OH-terminated amorphous Al2O3 (7.2 OH nm⁻²), reaction WF6 → WF5* + F* at a full inhibitor layer of aniline (bound by aniline + OH* → C6H6N* + H2O; 4.5 per nm²), less one molecule per cell,, 1.11 nm² cell by r2SCAN+rVV10 (remark: an unconfirmed saddle; one patch of a glass that a learned potential made; the slab has a lower form) -> dTS(W–O), reacting atoms 2.06 angstrom, dTS(F–Al), reacting atoms 2.20 angstrom, dTS(W–F), reacting atoms 2.52 angstrom, dTS(O–Al), reacting atoms 1.91 angstrom